{"formula": "Zn2GeHfO6", "sg": "R3", "xc": "PBEsol", "m_e* [m_0]": 0.31}
{"formula": "cubic Laves phase NaPt2", "xc": "PBE", "remark": "doubtful", "electronic density of states near the Fermi level (within about 0.2 eV) [states/eV per atom]": 0.419}